DFT results

Ti8C3N2 (C2/m) by HSE06 -> calculated Eg 0.00 eV
LaFAt2 (No. 160), two-dimensional crystal, 4-layer by rVV10 (remark: doubtful: the result may have an error that comes from the set-up or the analysis) -> ionization potential (IP) 5.75 eV
Cd5S4Se (No. 82), (100)-oriented surface, thickness t = 9.3 Å by r2SCAN -> EA 4.61 eV
Sr3CaAl8 (No. 8), neutral Al vacancy (V_Al) (site 1 of 4), 36-atom simulation cell by r2SCAN -> DOS within ~0.4 eV of EF 0.469 states/eV per atom
CuGeP2 (No. 122) by r2SCAN -> ΔHf -0.08 eV atom⁻¹
InAlPSb (No. 8), neutral Al vacancy (V_Al) (site 3 of 4), 32 atoms per supercell, pure elements as reference by HSE06 (remark: doubtful: it includes the strain energy of another functional's geometry) -> formation enthalpy 3.19 eV
InSe2, two-dimensional crystal by PBEsol -> EA 5.00 eV
Cd2HgS3 (No. 36), (100)-oriented surface, thickness t = 18.6 Å by r2SCAN -> ionization potential (IP) 6.02 eV
L12 Pt3Sn (Pm-3m), Be substituting for Pt, 16.7% Be by HSE03 -> DOS within ~0.4 eV of EF 0.349 states/eV per atom
HgZn3S4 (No. 6), As substituting for S (As_S) (site 3 of 4), substituted fraction x = 1/16 by PBEsol -> substitution energy 2.50 eV
HfZr12Al3 (No. 123), neutral Zr vacancy (V_Zr) (site 5 of 5), 32-atom simulation cell by WC -> DOS within ~0.4 eV of EF 1.116 states/eV per atom
strontium tellurate (No. 15), neutral Sr antisite on the Te site (Sr_Te), 24 atoms per supercell, pure elements as reference by AM05 (remark: doubtful: it includes the strain energy of another functional's geometry) -> formation enthalpy 2.94 eV